Calculated properties

RPBE on r²SCAN+rVV10 geometries gives a shorted MIM capacitor with a wurtzite Al0.67Sc0.33N(0001) dielectric and Mo(110) electrodes (8 cation planes thick, ordered alloy with zigzag chains of the rarer cation, bcc Mo strained to fit the film, single domain, with Ti in place of the metal of the electrode's first plane at its top interface, polarized toward the top interface) (remark: not checked against measurements; an interface reacted) a top-interface electron Schottky barrier shift with respect to the unmodified interface of -0.53 eV.